formula; system; functional; remark; thermochemical threshold energy at 0 K [eV]
gas-phase ion-pair formation e⁻ + Ni(CO)2(NCMe) → Ni(CO)(NCMe)⁻ (rearranged) + CO⁺ + e⁻; NCMe: acetonitrile; CCSD(T)//ωB97X-D3(BJ); "not checked against measurements; some of this molecule's thresholds have a large triples correction; spin-contaminated"; 14.90
gas-phase ion-pair formation e⁻ + NbF5(PMe3) → NbF4(PMe3)⁺ + F⁻ + e⁻; -; ωB97M-V//ωB97X-D3(BJ); not checked against measurements; 8.71
gas-phase dissociative electron attachment e⁻ + CrO2(NEtMe)2 → CrO(NEtMe)2⁻ + O; -; PBE0-D3(BJ)//ωB97X-D3(BJ); "not checked against measurements; the double hybrid and the other functionals disagree"; 3.30
gas-phase ion-pair formation e⁻ + GaMe(OtBu) → GaMe⁺ + OtBu⁻ + e⁻; -; CCSD(T)//ωB97X-D3(BJ); not checked against measurements; 8.47
gas-phase ion-pair dissociation e⁻ + SnF4(OH2) → SnF3(OH2)⁺ + F⁻ + e⁻; -; CCSD(T)//ωB97X-D3(BJ); not checked against measurements; 9.69
gas-phase ion-pair formation e⁻ + SiF3(NHtBu) → SiF2(NHtBu)⁺ + F⁻ + e⁻; -; CCSD(T)//ωB97X-D3(BJ); not checked against measurements; 10.75
the gas-phase dissociative electron attachment e⁻ + NiF(iPr-amd) → NiF + iPr-amd⁻; iPr-amd: N,N'-diisopropylacetamidinato; r2SCAN-D4//ωB97X-D3(BJ); "not checked against measurements; an electronic state is unsure"; 2.33
electron-attachment-induced dissociation of gaseous LaCl3(py) into LaCl2(py) and a free Cl⁻ ion; py: pyridine; PBE0-D3(BJ)//ωB97X-D3(BJ); not checked against measurements; 1.48
gas-phase ion-pair formation e⁻ + SiMe3(NEtMe) → SiMe2(NEtMe)⁺ + CH3⁻ + e⁻; -; CCSD(T)//ωB97X-D3(BJ); not checked against measurements; 9.17
gas-phase dissociative ionization e⁻ + Si(NMe2)(OH) → Si(OH) + NMe2⁺ (rearranged) + 2 e⁻; -; B2GP-PLYP-D3(BJ)//ωB97X-D3(BJ); not checked against measurements; 9.74
electron attachment to an isolated Mn(CF3)(CO)4 molecule with dissociation into neutral Mn(CO)4 and the CF3⁻ anion; -; r2SCAN-D4//ωB97X-D3(BJ); "not checked against measurements; a ground state's spin is unsure"; 1.09
gas-phase e⁻ + NbF5(OC4H8) → NbF5 + [OC4H8]⁺ + 2 e⁻; thf: tetrahydrofuran; B2GP-PLYP-D3(BJ)//ωB97X-D3(BJ); not checked against measurements; 10.57